r²SCAN run on Pd3S (space group Cmcm) finished: Im ε_inter at ħω = 0.5 eV = 60, Im ε_inter at ħω = 0.75 eV = 36, Im ε_inter at ħω = 1 eV = 25, Im ε_inter at ħω = 1.25 eV = 33, Im ε_inter at ħω = 1.5 eV = 31, Im ε_inter at ħω = 2 eV = 13
r²SCAN run on ScMo2B2 (space group P4/mbm) finished: Im ε_inter at ħω = 3 eV = 20, Im ε_inter at ħω = 5 eV = 12
r²SCAN run on MgInSn2 (space group P4/mmm) finished: Im ε_inter at ħω = 0.5 eV = 67, Im ε_inter at ħω = 0.75 eV = 55, Im ε_inter at ħω = 1 eV = 56, Im ε_inter at ħω = 1.25 eV = 44, Im ε_inter at ħω = 1.5 eV = 39, Im ε_inter at ħω = 2 eV = 27
r2SCAN+rVV10 run on BaAgAuBi2 (space group P21/m) finished: Im ε_inter at ħω = 0.5 eV = 42, Im ε_inter at ħω = 0.75 eV = 26, Im ε_inter at ħω = 1 eV = 19, Im ε_inter at ħω = 1.25 eV = 17, Im ε_inter at ħω = 1.5 eV = 17, Im ε_inter at ħω = 2 eV = 15
r²SCAN run on CuAuZn2 (space group Pmmn) finished: Im ε_inter at ħω = 0.5 eV = 66, Im ε_inter at ħω = 0.75 eV = 24, Im ε_inter at ħω = 1 eV = 17, Im ε_inter at ħω = 1.25 eV = 9.3, Im ε_inter at ħω = 1.5 eV = 6.4, Im ε_inter at ħω = 2 eV = 6.9
r²SCAN run on TaVW2 (space group Fm-3m) finished: Im ε_inter at ħω = 3 eV = 19, Im ε_inter at ħω = 5 eV = 25
r²SCAN run on LaIrSiN (space group P4/nmm) finished: Im ε_inter at ħω = 3 eV = 10, Im ε_inter at ħω = 5 eV = 8.0
r²SCAN run on Rh3In (space group I4/mmm) finished: Im ε_inter at ħω = 3 eV = 16, Im ε_inter at ħω = 5 eV = 5.9
r²SCAN run on Mg4Sn5 (space group I4/mmm) finished: Im ε_inter at ħω = 0.5 eV = 194, Im ε_inter at ħω = 0.75 eV = 99, Im ε_inter at ħω = 1 eV = 68, Im ε_inter at ħω = 1.25 eV = 53, Im ε_inter at ħω = 1.5 eV = 35, Im ε_inter at ħω = 2 eV = 24
r²SCAN run on Ta3VFe2 (space group P4/mmm) finished: Im ε_inter at ħω = 3 eV = 22, Im ε_inter at ħω = 5 eV = 15
r²SCAN run on Ba2Pd2Cu15 (space group R-3m) finished: Im ε_inter at ħω = 0.5 eV = 114, Im ε_inter at ħω = 0.75 eV = 53, Im ε_inter at ħω = 1 eV = 33, Im ε_inter at ħω = 1.25 eV = 24, Im ε_inter at ħω = 1.5 eV = 22, Im ε_inter at ħω = 2 eV = 13
r²SCAN run on Mg2Zn16Ga (space group R3m) finished: Im ε_inter at ħω = 0.5 eV = 210, Im ε_inter at ħω = 0.75 eV = 112, Im ε_inter at ħω = 1 eV = 70, Im ε_inter at ħω = 1.25 eV = 49, Im ε_inter at ħω = 1.5 eV = 45, Im ε_inter at ħω = 2 eV = 35
r²SCAN run on Zr12Zn3In (space group P4/mmm) finished: Im ε_inter at ħω = 0.5 eV = 66, Im ε_inter at ħω = 0.75 eV = 62, Im ε_inter at ħω = 1 eV = 52, Im ε_inter at ħω = 1.25 eV = 44, Im ε_inter at ħω = 1.5 eV = 35, Im ε_inter at ħω = 2 eV = 23
r²SCAN run on ZrAl2 (space group P63/mmc) finished: Im ε_inter at ħω = 0.5 eV = 62, Im ε_inter at ħω = 0.75 eV = 44, Im ε_inter at ħω = 1 eV = 40, Im ε_inter at ħω = 1.25 eV = 33, Im ε_inter at ħω = 1.5 eV = 32, Im ε_inter at ħω = 2 eV = 27
r²SCAN run on ZrZnInGa (space group Pmmm) finished: Im ε_inter at ħω = 0.5 eV = 6.8, Im ε_inter at ħω = 0.75 eV = 11, Im ε_inter at ħω = 1 eV = 12, Im ε_inter at ħω = 1.25 eV = 12, Im ε_inter at ħω = 1.5 eV = 13, Im ε_inter at ħω = 2 eV = 31
r²SCAN run on Nb6RhPd (space group Pm-3) finished: Im ε_inter at ħω = 3 eV = 15, Im ε_inter at ħω = 5 eV = 13
r²SCAN run on Ca3ScAl8 (space group R3m) finished: Im ε_inter at ħω = 0.5 eV = 87, Im ε_inter at ħω = 0.75 eV = 45, Im ε_inter at ħω = 1 eV = 28, Im ε_inter at ħω = 1.25 eV = 21, Im ε_inter at ħω = 1.5 eV = 17, Im ε_inter at ħω = 2 eV = 21
r²SCAN run on MgNiPdSn (space group F-43m) finished: Im ε_inter at ħω = 0.5 eV = 12, Im ε_inter at ħω = 0.75 eV = 3.4, Im ε_inter at ħω = 1 eV = 2.1, Im ε_inter at ħω = 1.25 eV = 3.6, Im ε_inter at ħω = 1.5 eV = 5.2, Im ε_inter at ħω = 2 eV = 7.0
r²SCAN run on Sr4SnBi (space group P4/mmm) finished: Im ε_inter at ħω = 0.5 eV = 0.14, Im ε_inter at ħω = 0.75 eV = 0.13, Im ε_inter at ħω = 1 eV = 0.32, Im ε_inter at ħω = 1.25 eV = 0.73, Im ε_inter at ħω = 1.5 eV = 3.7, Im ε_inter at ħω = 2 eV = 5.8
r²SCAN run on SrPd4SbAs2 (space group P4/mmm) finished: Im ε_inter at ħω = 3 eV = 7.6, Im ε_inter at ħω = 5 eV = 6.3
r²SCAN run on ScMgGa (space group P63/mmc) finished: Im ε_inter at ħω = 0.5 eV = 41, Im ε_inter at ħω = 0.75 eV = 25, Im ε_inter at ħω = 1 eV = 47, Im ε_inter at ħω = 1.25 eV = 28, Im ε_inter at ħω = 1.5 eV = 22, Im ε_inter at ħω = 2 eV = 16
r²SCAN run on Y6PdAl2 (space group P42/mnm) finished: Im ε_inter at ħω = 3 eV = 8.6, Im ε_inter at ħω = 5 eV = 5.3
r2SCAN+rVV10 run on YScSb2 (space group P4/mmm) finished: Im ε_inter at ħω = 3 eV = 12, Im ε_inter at ħω = 5 eV = 8.8
r²SCAN run on YMgAl4 (space group Immm) finished: Im ε_inter at ħω = 0.5 eV = 31, Im ε_inter at ħω = 0.75 eV = 42, Im ε_inter at ħω = 1 eV = 40, Im ε_inter at ħω = 1.25 eV = 41, Im ε_inter at ħω = 1.5 eV = 34, Im ε_inter at ħω = 2 eV = 36